DFT results

GGA-PBEsol predicts that CaRhBi<sub>2</sub> (P4/nmm) has a net magnetic moment of 0.0 μB/atom.